Computed values

GGA-PBE run on Nb3N5(001) slab in No. 63, 10.3 Å film finished: mean distance to the nearest neighbour = 1.941 Å, distance between the film's outermost nuclei = 9.121 Å, shortest distance between two atoms = 1.836 Å